Simulation summary

crystal; space group; theory; result
C10H10ClNO3; P2_1, #4; r²SCAN+rVV10; "electron density of states mass 5.7 m_e; effective density of conduction states at 300 K 3.4e+20 per cm³; distance to the next conduction band 0.00 eV; hole mass 2.8 m_e; hole density of states mass 3.4 m_e; effective density of valence states at 300 K 1.6e+20 per cm³"
CeSe4Br6; P-1; r²SCAN+rVV10; "electron density of states mass 10 m_e; effective density of conduction states at 300 K 8.4e+20 per cm³; distance to the next conduction band 0.00 eV; hole mass 2.4 m_e; hole density of states mass 5.1 m_e; effective density of valence states at 300 K 2.9e+20 per cm³"
BaCuZnF7; P2_1/c, #14; r2SCAN meta-GGA; "electron density of states mass 21 m_e; effective density of conduction states at 300 K 2.4e+21 per cm³; distance to the next conduction band of its spin 0.00 eV; hole mass 25 m_e; hole density of states mass 19 m_e; effective density of valence states at 300 K 2e+21 per cm³"
Ag2PdGaF6; P-1, #2; r2SCAN meta-GGA; "electron density of states mass 0.80 m_e; effective density of conduction states at 300 K 1.8e+19 per cm³; distance to the next conduction band of its spin 0.65 eV; hole mass 6.3 m_e; hole density of states mass 6.4 m_e; effective density of valence states at 300 K 4.1e+20 per cm³"
Rb2PbMgF6; Fm-3m, #225; r2SCAN meta-GGA; "electron density of states mass 6.1 m_e; effective density of conduction states at 300 K 3.8e+20 per cm³; distance to the next conduction band 0.39 eV; hole mass 4.3 m_e; hole density of states mass 14 m_e; effective density of valence states at 300 K 1.3e+21 per cm³"
Li8Bi2Po; Immm, #71; r2SCAN meta-GGA; "electron density of states mass 0.45 m_e; effective density of conduction states at 300 K 7.6e+18 per cm³; distance to the next conduction band 1.09 eV; hole mass 0.40 m_e; hole density of states mass 1.3 m_e; effective density of valence states at 300 K 3.8e+19 per cm³"
Rb2TlBiO4; I-4, #82; r2SCAN meta-GGA; "electron density of states mass 2.5 m_e; effective density of conduction states at 300 K 9.8e+19 per cm³; distance to the next conduction band 1.72 eV; hole mass 1.2 m_e; hole density of states mass 1.2 m_e; effective density of valence states at 300 K 3.2e+19 per cm³"
NaLa2(CO3)3F; P-6m2, #187; r2SCAN meta-GGA; "electron density of states mass 3.7 m_e; effective density of conduction states at 300 K 1.8e+20 per cm³; distance to the next conduction band 0.19 eV; hole mass 2.1 m_e; hole density of states mass 3.5 m_e; effective density of valence states at 300 K 1.7e+20 per cm³"
Rb3LaAc2S6; C2/m, #12; r²SCAN+rVV10; "electron density of states mass 1.5 m_e; effective density of conduction states at 300 K 4.5e+19 per cm³; distance to the next conduction band 0.27 eV; hole mass 3.0 m_e; hole density of states mass 4.9 m_e; effective density of valence states at 300 K 2.8e+20 per cm³"
Tl2CdFeF6; Immm, #71; r²SCAN+U; "electron density of states mass 0.59 m_e; effective density of conduction states at 300 K 1.1e+19 per cm³; distance to the next conduction band of its spin 0.17 eV; hole density of states mass 22 m_e; effective density of valence states at 300 K 2.6e+21 per cm³; distance to the next valence band of its spin 1.50 eV"
NaCuAl2Se4; I-42m, #121; r2SCAN meta-GGA; "electron density of states mass 0.21 m_e; effective density of conduction states at 300 K 2.4e+18 per cm³; distance to the next conduction band 0.80 eV; hole mass 1.9 m_e; hole density of states mass 7.1 m_e; effective density of valence states at 300 K 4.7e+20 per cm³"
BaErCuTe2Se; Cmcm; r²SCAN+rVV10; "electron density of states mass 0.49 m_e; effective density of conduction states at 300 K 8.5e+18 per cm³; distance to the next conduction band 0.55 eV; hole mass 0.52 m_e; hole density of states mass 0.59 m_e; effective density of valence states at 300 K 1.1e+19 per cm³"
Sr2AgNpS5; Cmc2_1, #36; r2SCAN meta-GGA; "electron density of states mass 13 m_e; effective density of conduction states at 300 K 1.2e+21 per cm³; distance to the next conduction band of its spin 0.05 eV; hole mass 2.8 m_e; hole density of states mass 3.2 m_e; effective density of valence states at 300 K 1.4e+20 per cm³"
CsAg2InCl6; R3, #146; r²SCAN+rVV10; "electron density of states mass 0.42 m_e; effective density of conduction states at 300 K 6.8e+18 per cm³; distance to the next conduction band 1.63 eV; hole mass 2.7 m_e; hole density of states mass 8.6 m_e; effective density of valence states at 300 K 6.3e+20 per cm³"
Ni2O(SO4); C2/m, #12; r²SCAN+U; "electron density of states mass 14 m_e; effective density of conduction states at 300 K 1.2e+21 per cm³; distance to the next conduction band of its spin 0.01 eV; hole mass 2.4 m_e; hole density of states mass 3.2 m_e; effective density of valence states at 300 K 1.5e+20 per cm³"
C12H12Cl3N2Sb; P-1, #2; r²SCAN+rVV10; "electron density of states mass 2.3 m_e; effective density of conduction states at 300 K 8.6e+19 per cm³; distance to the next conduction band 0.04 eV; hole mass 4.8 m_e; hole density of states mass 4.2 m_e; effective density of valence states at 300 K 2.1e+20 per cm³"
MgVBO4; Cmcm; r²SCAN+U; "electron density of states mass 7.5 m_e; effective density of conduction states at 300 K 5.1e+20 per cm³; distance to the next conduction band of its spin 0.00 eV; hole mass 8.4 m_e; hole density of states mass 13 m_e; effective density of valence states at 300 K 1.1e+21 per cm³"
Li2Mn3AlO8; C2/m; r²SCAN+U; "electron density of states mass 2.0 m_e; effective density of conduction states at 300 K 7.2e+19 per cm³; distance to the next conduction band of its spin 0.09 eV; hole mass 2.5 m_e; hole density of states mass 4.1 m_e; effective density of valence states at 300 K 2.1e+20 per cm³"
Ca2ScAlSe5; Cmc2_1, #36; r2SCAN meta-GGA; "electron density of states mass 0.80 m_e; effective density of conduction states at 300 K 1.8e+19 per cm³; distance to the next conduction band 0.28 eV; hole mass 1.1 m_e; hole density of states mass 1.1 m_e; effective density of valence states at 300 K 2.7e+19 per cm³"
LaSbTe; Pnma, #62; r²SCAN+rVV10; "electron density of states mass 0.53 m_e; effective density of conduction states at 300 K 9.7e+18 per cm³; distance to the next conduction band 0.42 eV; hole mass 0.38 m_e; hole density of states mass 0.70 m_e; effective density of valence states at 300 K 1.5e+19 per cm³"
calcium metavanadate; C2/c, #15; r2SCAN meta-GGA; "electron density of states mass 5.7 m_e; effective density of conduction states at 300 K 3.4e+20 per cm³; distance to the next conduction band 0.00 eV; hole mass 6.8 m_e; hole density of states mass 11 m_e; effective density of valence states at 300 K 8.7e+20 per cm³"
CaHAt; P4/nmm, #129; r²SCAN+rVV10; "electron density of states mass 0.79 m_e; effective density of conduction states at 300 K 1.8e+19 per cm³; distance to the next conduction band 0.00 eV; hole mass 0.67 m_e; hole density of states mass 1.0 m_e; effective density of valence states at 300 K 2.6e+19 per cm³"
NaMg2TcN4; Pmn2_1, #31; r2SCAN meta-GGA; "electron density of states mass 3.2 m_e; effective density of conduction states at 300 K 1.4e+20 per cm³; distance to the next conduction band 0.00 eV; hole mass 5.3 m_e; hole density of states mass 13 m_e; effective density of valence states at 300 K 1.2e+21 per cm³"
CsBeUN3; P2_1/m, #11; r2SCAN meta-GGA; "electron density of states mass 4.8 m_e; effective density of conduction states at 300 K 2.6e+20 per cm³; distance to the next conduction band 0.18 eV; hole mass 1.7 m_e; hole density of states mass 3.0 m_e; effective density of valence states at 300 K 1.3e+20 per cm³"